Simulation summary

When a free-standing 1.28 nm thick (100) film of NiSi (Pnma, No. 62) (atomic layers: 20, termination: Si on Ni (both surfaces), as-cut outer layer spacing: 0.87 Å, adsorbate: O (ordered, top surface), coverage: 5.4 atoms/nm²) is calculated with r2SCAN meta-GGA, the height of O above the film's highest atom is 0.75 Å, the shortest distance from adsorbed O to Si is 1.60 Å and the shortest distance from adsorbed O to Ni is 1.92 Å.